{"compound": "TiAs2O7", "space_group": "C2/c", "method": "r²SCAN", "density [g/cm³]": 4.07, "energy above competing phases [meV/atom]": -47, "cohesive energy [eV/atom]": 4.92}
{"compound": "orthorhombic Al3 Ga1 Os2", "space_group": "Amm2", "method": "r²SCAN", "formation energy [eV/atom]": -0.52}
{"compound": "Ba3V6O17(O2)", "space_group": "P1", "method": "r²SCAN", "density [g/cm³]": 3.94, "energy above competing phases [meV/atom]": 39, "cohesive energy [eV/atom]": 5.85}
{"compound": "CePd3S4", "space_group": "Pm-3n", "system": "(211) surface", "method": "RPBE", "adsorption energy of O by RPBE [eV]": 0.78, "adsorption energy of CO by RPBE [eV]": -0.95, "adsorption energy of O less that of CO by RPBE [eV]": 1.73}
{"compound": "rhombohedral In1 Mg2 Sc7 Se2 Te14 Ti1", "space_group": "R3m", "method": "r2SCAN+rVV10", "density [g/cm³]": 4.97, "energy above competing phases [meV/atom]": 25, "cohesive energy [eV/atom]": 4.24}
{"compound": "(01-18) rhombohedral C4 Hf1 W1 Zr2 surface", "space_group": "R-3m", "method": "r²SCAN", "surface energy [J/m2]": 1.55}
{"compound": "orthorhombic O12 Pt2 Ru3 Zn1", "space_group": "Cmm2", "method": "r²SCAN", "shear modulus [GPa]": 87, "Young's modulus [GPa]": 232}
{"compound": "monoclinic Ca4 Ge1 Se5", "space_group": "P21/m", "method": "r2SCAN+rVV10", "volume [Å³/atom]": 25.3}
{"compound": "monoclinic Cd2 Cl6 Ru1", "space_group": "C2/m", "method": "r2SCAN+rVV10", "magnetic moment [μB/atom]": 0.00}
{"compound": "triclinic As1 Bi1 O5 Si1", "space_group": "P-1", "method": "r²SCAN", "magnetic moment [μB/atom]": 0.00}
{"compound": "Li2Ca9Sn3O4", "space_group": "Cmmm", "method": "r2SCAN+rVV10", "density [g/cm³]": 3.53, "energy above competing phases [meV/atom]": 69, "cohesive energy [eV/atom]": 4.32, "states at Fermi level [per eV per atom]": 0.04}
{"compound": "K15Sc7Ir8O30", "space_group": "C2/m", "method": "HSE06", "calculated least direct gap [eV]": 3.68, "calculated band gap with spin-orbit coupling [eV]": 3.52, "density [g/cm³]": 6.16, "energy above competing phases [meV/atom]": 26}
{"compound": "Bi2In13Se21", "space_group": "P-3", "method": "r2SCAN+rVV10", "formation energy [eV/atom]": -0.63}
{"compound": "Na2GeO3", "space_group": "Cmc21", "method": "derived from HSE06, and from the study of self-trapping (r2SCAN, with the carrier's self-interaction removed), with any spin-orbit correction", "calculated band gap, with any spin-orbit shift, less the depth of the self-trapped hole's level [eV]": 2.92}
{"compound": "(10-17) rhombohedral Cu1 Sb1 Sc1 surface", "space_group": "R3m", "method": "r²SCAN", "surface energy [J/m2]": 1.20}
{"compound": "(111) cubic distrontium silicide surface", "space_group": "Fm-3m", "method": "the study of adsorption in HSE06 (starting from r2SCAN's structures)", "adsorption energy of S by HSE06 [eV]": -2.16}